Simulation summary

Calculations on MoO2Cl2 adsorbed on a full inhibitor layer of (dimethylamino)trimethylsilane (bound by SiMe3(NMe2) + H* → SiC3H9* + C2H7N; 3.4 per nm²) on amorphous TiO2 with 4.1 OH per nm² (1.46 nm² cell) with ωB97M-V//r²SCAN+rVV10 (remark: not checked against measurements; one patch of a glass that a learned potential made) yield a molecular adsorption energy (negative if bound) of -0.48 eV.

With rev-vdW-DF2//r²SCAN+rVV10, we obtain for MoO2Cl2 adsorbed on a full inhibitor layer of acetic acid (bound by AcOH + OH* → C2H3O2* + H2O; 5.4 per nm²), less one molecule per cell, on amorphous Al2O3 surface bearing 7.2 OH groups per nm² (supercell area of 1.11 nm²) (remark: not checked against measurements; one patch of a glass that a learned potential made; the reference layer relaxed to a lower form; the slab has a lower form) a molecular adsorption energy (negative if bound) of -0.89 eV.

With HSE06-D3(BJ)//r²SCAN+rVV10, we obtain for bis(tert-butylimido)bis(dimethylamido)molybdenum adsorbed on NH2/NH-terminated amorphous Si3N4 (4.3 NH2/nm², 4.3 NH/nm²) (supercell area of 2.33 nm²) (remark: not checked against measurements; one patch of a glass that a learned potential made; the slab has a lower form) a molecular adsorption energy (negative if bound) of -1.22 eV.

Calculations on methylsilane adsorbed on amorphous Si2N2O with 1.7 NH2, 3.4 OH and 3.4 NH per nm² (1.18 nm² cell) with optB88-vdW//r²SCAN+rVV10 (remark: not checked against measurements; one patch of a glass that a learned potential made; the slab has a lower form) yield a molecular adsorption energy (negative if bound) of -0.48 eV.

Calculations on MoCl5 adsorbed on a full inhibitor layer of butyl(dimethylamino)dimethylsilane (bound by SiMe2(nBu)(NMe2) → SiC8H20N* + ½ H2; 2.0 per nm²) on W(110) (clean surface) (supercell area of 1.48 nm²) with rev-vdW-DF2//r²SCAN+rVV10 (remark: not checked against measurements; its electronic state is in doubt; the inhibitors move aside, over an unknown barrier) yield a molecular adsorption energy (negative if bound) of -5.28 eV.

With rev-vdW-DF2//r²SCAN+rVV10, we obtain for MoF6 adsorbed on 4H-SiC(0001), with one OH on each top Si atom (0.98 nm² cell) (remark: not checked against measurements; an electron probably moves on adsorption; on the hexagonally stacked one of this polytype's two terraces) a molecular adsorption energy (negative if bound) of -0.25 eV.

With optB88-vdW//r²SCAN+rVV10, we obtain for HfCl4 adsorbed on a full inhibitor layer of methanethiol (bound by MeSH → CH3S* + ½ H2; 6.3 per nm²) on Ru(0001) (clean surface) (supercell area of 1.57 nm²) (remark: not checked against measurements; the inhibitors move aside, over an unknown barrier) a molecular adsorption energy (negative if bound) of -0.88 eV.

With ωB97M-V//r²SCAN+rVV10, we obtain for (cyclopentadienyl)tris(dimethylamido)hafnium adsorbed on a full inhibitor layer of HCOOH (bound by HCOOH + OH* → CHO2* + H2O; 6.7 per nm²) on amorphous HfO2 with 6.7 OH per nm² (1.19 nm² cell) (remark: not checked against measurements; one patch of a glass that a learned potential made) a molecular adsorption energy (negative if bound) of -1.18 eV.

With optB88-vdW//r²SCAN+rVV10, we obtain for HfCl4 adsorbed on a full inhibitor layer of acetic acid (bound by AcOH + OH* → C2H3O2* + H2O; 3.4 per nm²), less one molecule per cell, on amorphous SiO2 surface bearing 4.1 OH groups per nm² (supercell area of 1.45 nm²) (remark: not checked against measurements; one patch of a glass that a learned potential made; the slab has a lower form) a molecular adsorption energy (negative if bound) of -1.25 eV.

With RPBE//r²SCAN+rVV10, we obtain for bis(cyclopentadienyl)ruthenium adsorbed on clean TiN(100) (supercell area of 1.16 nm²) (remark: not checked against measurements) a molecular adsorption energy (negative if bound) of 0.33 eV.

Calculations on HfCl4 adsorbed on a full inhibitor layer of (dimethylamino)trimethylsilane (bound by SiMe3(NMe2) + H* → SiC3H9* + C2H7N; 3.4 per nm²), less one molecule per cell, on amorphous InGaZnO4 surface bearing 6.9 OH groups per nm² (supercell area of 1.16 nm²) with r²SCAN+rVV10 (remark: not checked against measurements; it binds more strongly between the inhibitors; one patch of a glass that a learned potential made; the slab has a lower form) yield a molecular adsorption energy (negative if bound) of -0.51 eV.

With optB88-vdW//r²SCAN+rVV10, we obtain for butanal adsorbed on AlN(0001) with a mixed 3:1 NH2:NH3 termination, one group on every top Al atom (supercell area of 1.00 nm²) (remark: not checked against measurements; a lower, reacted state exists; the polar slab has an unscreened field) a molecular adsorption energy (negative if bound) of -0.58 eV.

With optB88-vdW//r²SCAN+rVV10, we obtain for H2 adsorbed on hydroxylated monoclinic ZrO2(-111), with 4.5 bridging OH per nm², carrying the product of O-H* + RuCp2 → O-Ru(C5H5)* + CpH (supercell area of 1.33 nm²) (remark: not checked against measurements; the precursor's own reaction is doubtful) a molecular adsorption energy (negative if bound) of -0.07 eV.

Calculations on MoF6 adsorbed on clean TiC(100) (supercell area of 1.21 nm²) with rev-vdW-DF2//r²SCAN+rVV10 (remark: not checked against measurements) yield a molecular adsorption energy (negative if bound) of -2.42 eV.

With r²SCAN+rVV10, we obtain for tricarbonyl(cycloheptatriene)molybdenum adsorbed on a full inhibitor layer of butanethiol (bound by BuSH → C4H9S* + ½ H2; 5.9 per nm²), less one molecule per cell, on Mo(110) (clean surface) (supercell area of 1.54 nm²) (remark: not checked against measurements) a molecular adsorption energy (negative if bound) of -0.63 eV.

Calculations on (dimethylamino)trimethylsilane adsorbed on amorphous Ta2O5 with 4.7 OH per nm² (1.27 nm² cell) with rev-vdW-DF2//r²SCAN+rVV10 (remark: not checked against measurements; one patch of a glass that a learned potential made; the slab has a lower form) yield a molecular adsorption energy (negative if bound) of -1.08 eV.